BiTeBr in P3m1
functional: r2SCAN+D4
net magnetization: 0.00 Bohr magnetons per atom

Bi$_7$Sb in R3m
functional: r2SCAN+D4
net magnetization: 0.00 Bohr magnetons per atom

Ir$_3$In$_5$Be$_4$S$_{16}$ in P$\bar{1}$
functional: r2SCANh
net magnetization: 0.00 Bohr magnetons per atom

VLuO$_4$ in Cmcm
functional: r2SCAN+U
net magnetization: 0.00 Bohr magnetons per atom

CoSr$_3$O$_5$ in P$\bar{4}$3m
functional: r2SCAN+U
net magnetization: 0.00 Bohr magnetons per atom

LaPdGe3 in I4mm
functional: PBE
net magnetization: 0.00 Bohr magnetons per atom

TcMnO$_3$ in R3
functional: r2SCAN+U
net magnetization: 1.60 Bohr magnetons per atom

ZrNbCo2Sn2 in P-4m2
functional: PBEsol
remark: the magnetic order is undecided
net magnetization: 0.08 Bohr magnetons per atom